Q: What does r²SCAN give for an In atom (bonded to 5 O at 2.00 to 2.31 Å) in amorphous InGaZnO4 of low density (4.75 g/cm³) (defect-free, quenched sample 7) (remark: such values missed their lab check, which had only other elements; a learned potential made the glass)?
A: The C_Q(¹¹⁵In) is 283 MHz and the EFG asymmetry parameter η is 0.82.